DFT results

Formula; System; Method; Remark; Maximum oxygen offset with respect to its site in the ideal structure [Å]
perovskite (SrTiO3)_8 containing 4 substitutional Ba at Sr positions; one quasi-random cell, (110) film at 0% biaxial strain, space group Cc; r2SCAN+rVV10; "not checked against measurements; for one orientation of the dopants"; 0.06